First-principles data

When Zr(NMe2)4 adsorbed on Si0.5Ge0.5(100)-(2×1), with one H on each dimer atom (not dissociated, surface concentration 0.82E14 cm-2) is calculated with r²SCAN+rVV10 (remark: one random arrangement of the alloy), the energy cost of deforming the surface to its adsorbed geometry is 0.01 eV, the energy cost of distorting the adsorbate from its free geometry to its adsorbed geometry is 0.03 eV, the interaction energy of adsorbate and substrate frozen in their adsorbed geometries is -0.71 eV and the E_ads,nl (nonlocal dispersion part of the adsorption energy) is -0.54 eV.

When CH3I on the bare copper (111) surface (not dissociated, surface concentration 1.14E14 cm-2) is calculated with r²SCAN+rVV10, the energy cost of deforming the surface to its adsorbed geometry is 0.03 eV, the energy cost of distorting the adsorbate from its free geometry to its adsorbed geometry is 0.01 eV, the interaction energy of adsorbate and substrate frozen in their adsorbed geometries is -0.78 eV, the E_ads,nl (nonlocal dispersion part of the adsorption energy) is -0.33 eV, the ΔZPE of adsorption is 0.00 eV and the ω_max of the adsorbate (harmonic) is 3194 1/cm.